Calculated properties

Within N12, aluminum incorporated on the germanium sublattice (AlGe) in rhombohedral K$_4$Au$_7$Ge$_2$ (R$\bar{3}$m) (1 in 4) (remark: doubtful: it includes the strain energy of another functional's geometry) is found to have an energy of substitution of 0.20 eV. Within PBEsol, Cu substituting for Fe in Ba2FeWO6 (Fm-3m) (1 in 4) is found to have an energy of substitution of 1.15 eV. Within r2SCAN, cadmium incorporated on the zinc sublattice (CdZn) in tetragonal BeZnSi$_2$P$_4$ (I$\bar{4}$) (1 in 5) is found to have an energy of substitution of 0.84 eV. Magnesium incorporated on the indium sublattice (MgIn) (6-fold site) in trigonal Ni$_2$AgIn (P$\bar{3}$m1) (1 in 9) was studied in r2SCAN, where its energy of substitution equals 0.42 eV. Oxygen incorporated on the nitrogen sublattice (ON) in monoclinic Hf$_5$Zr$_2$N$_2$ (C2/m) (1 in 8) was studied in r2SCAN, where its energy of substitution equals -1.71 eV. Lutetium incorporated on the yttrium sublattice (LuY) (next to 1 Pt, 2 S and 3 Se) in monoclinic Y$_4$PtSe$_2$S (P2/m) (1 in 16) was studied in N12 (remark: doubtful: it includes the strain energy of another functional's geometry), where its energy of substitution equals 0.31 eV. Within BEEF-vdW, Lu substituting for Sc in ScCuGa2 (P4/mmm) (1 in 8) (remark: doubtful: it includes the strain energy of another functional's geometry) is found to have an energy of substitution of 0.30 eV. Within MACE-MPA-0 (machine-learned potential), Pt substituting for Ir (next to 10 Ir and 2 Rh) in Ir7Rh (Fm-3m) (1 in 28) is found to have an energy of substitution of 0.13 eV. Within PBEsol, Te substituting for Bi in SrZnBiF (P4/nmm) (1 in 8) (remark: doubtful) is found to have an energy of substitution of -0.57 eV. Ga substituting for Zn in TiCu4ZnAl2 (P4/mmm) (1 in 4) was studied in r2SCAN, where its energy of substitution equals 0.18 eV. Zn substituting for Cu (next to 8 Al and 4 Cu) in AgCu2Al4 (I4mm) (1 in 10) was studied in optPBE-vdW (remark: doubtful: it includes the strain energy of another functional's geometry), where its energy of substitution equals 0.36 eV. Hf substituting for Ti in Ti2NbAl9 (I4/mmm) (1 in 8) was studied in TM (remark: doubtful: it includes the strain energy of another functional's geometry), where its energy of substitution equals 0.15 eV. Within HSE06, yttrium incorporated on the strontium sublattice (YSr) in monoclinic Sr$_2$Ca$_2$Au (C2/m) (1 in 12) (remark: doubtful: the cells may differ in a second way, such as a distortion that only some of them made, so their differences needn't come from the stated change) is found to have an energy of substitution of 0.38 eV. Bismuth incorporated on the antimony sublattice (BiSb) in tetragonal NbSiSb (P4/nmm) (1 in 8) was studied in optB88-vdW (remark: doubtful: it includes the strain energy of another functional's geometry), where its energy of substitution equals 0.69 eV. Scandium incorporated on the strontium sublattice (ScSr) in layered perovskite Sr$_2$RuO$_4$ (I4/mmm) (1 in 10) was studied in vdW-DF3-opt1 (remark: doubtful: it includes the strain energy of another functional's geometry), where its energy of substitution equals -0.37 eV. Molybdenum incorporated on the indium sublattice (MoIn) in ZB InAs (1 in 16) was studied in PET-OMat-S (machine-learned potential), where its energy of substitution equals 2.30 eV. Within PBEsol, hafnium incorporated on the calcium sublattice (HfCa) (next to 3 Ca, 1 Mg and 12 Pd) in rhombohedral Ca$_3$MgPd$_8$ (R3m) (1 in 12) is found to have an energy of substitution of 0.66 eV. Within PBEsol, scandium incorporated on the tantalum sublattice (ScTa) in θ-TaN (1 in 18) is found to have an energy of substitution of 0.06 eV. Within PBEsol, mercury incorporated on the zinc sublattice (HgZn) in hexagonal Sr$_4$Zn$_2$AlSi$_5$ (P$\bar{6}$m2) (1 in 6) (remark: doubtful: the cells may differ in a second way, such as a distortion that only some of them made, so their differences needn't come from the stated change) is found to have an energy of substitution of -0.01 eV. Cobalt incorporated on the platinum sublattice (CoPt) (site 2 of 4) in tetragonal Zr$_2$Pt$_9$Sn (P4/mmm) (1 in 18) was studied in r2SCAN+rVV10 (remark: doubtful: it includes the strain energy of another functional's geometry), where its energy of substitution equals 1.30 eV. Mercury incorporated on the zinc sublattice (HgZn) in trigonal Mg$_5$ZnO$_6$ (P$\bar{3}$m1) (1 in 4) was studied in vdW-DF3-opt2 (remark: doubtful: it includes the strain energy of another functional's geometry), where its energy of substitution equals 3.66 eV. Gallium incorporated on the tin sublattice (GaSn) in tetragonal Cs$_2$SnCl$_2$At$_2$ (I4/mmm) (1 in 5) was studied in r2SCAN+D3(BJ), where its energy of substitution equals 0.58 eV. Phosphorus incorporated on the nitrogen sublattice (PN) in hexagonal Sc$_4$SnBiN$_2$ (P$\bar{6}$m2) (1 in 8) was studied in r2SCAN+D3(BJ), where its energy of substitution equals 1.60 eV. Within PBEsol, zinc incorporated on the indium sublattice (ZnIn) (4-fold site) in rhombohedral In$_2$Ga$_2$N$_3$As (R3m) (1 in 8) (remark: doubtful) is found to have an energy of substitution of -0.12 eV. Li substituting for Mo in Mo (Im-3m) (1 in 32) was studied in LDA (remark: doubtful: it includes the strain energy of another functional's geometry), where its energy of substitution equals 0.88 eV. F substituting for O in Ti6NO (R-3) (1 in 4) was studied in HSE06, where its energy of substitution equals 2.24 eV. Within PBEsol, Pt substituting for Au (next to 6 Au, 6 La and 2 Sr) in SrLa5Au6 (C2/m) (1 in 18) is found to have an energy of substitution of -0.45 eV. Within OFR2, lanthanum incorporated on the yttrium sublattice (LaY) in rhombohedral YTaN$_2$ (R$\bar{3}$m) (1 in 7) (remark: doubtful: it includes the strain energy of another functional's geometry) is found to have an energy of substitution of 1.05 eV. Niobium incorporated on the hafnium sublattice (NbHf) (site 1 of 2) in monoclinic Hf$_2$InTe$_4$ (P2/m) (1 in 8) was studied in r2SCAN+SOC (remark: doubtful: it includes the strain energy of another functional's geometry), where its energy of substitution equals 1.38 eV. Scandium incorporated on the hafnium sublattice (ScHf) in cubic ordered Hf$_{0.5}$Zr$_{0.5}$Cr$_2$ (F$\bar{4}$3m) (1 in 4) was studied in MS2 (remark: doubtful: it includes the strain energy of another functional's geometry), where its energy of substitution equals 0.74 eV. Within r2SCAN+rVV10, cobalt incorporated on the copper sublattice (CoCu) in monoclinic Cu$_2$CrGaO$_4$ (C2/m) (1 in 8) (remark: doubtful: it includes the strain energy of another functional's geometry) is found to have an energy of substitution of 0.50 eV. Within OFR2, gold incorporated on the platinum sublattice (AuPt) in tetragonal BaPt$_2$Zn$_4$ (P4$_2$/mnm) (1 in 8) (remark: doubtful: it includes the strain energy of another functional's geometry) is found to have an energy of substitution of 0.59 eV.